Computed values

An N atom (bonded to 2 C, and to Ru of the surface) of intact adsorbed pyridine on (2×2)-O/Ru(0001) (0.25 ML, hcp hollow) (θ = 0.99 nm⁻²) was studied in RPBE ΔSCF on r2SCAN+rVV10 geometries (remark: its lab check passed, but had no case like this), where its binding energy Eb of the nitrogen 1s level with respect to the Fermi energy after calibration to one experimental line equals 399.16 eV. An N atom (bonded to H, and to O and 2 Al of the surface) of intact adsorbed NH on amorphous Al2O3 with 7.2 OH per nm² (coverage 0.90 per nm²) was studied in HSE06 ΔSCF on r2SCAN+rVV10 geometries (remark: one small patch, and a learned potential made the glass; the surface is metastable, as it has a lower form; at best metastable, as a reacted form is lower; a bond of the surface opens), where its EB(N 1s) (adsorbate-free surface E_vac = 0, calibrated to one experimental line) equals 404.80 eV.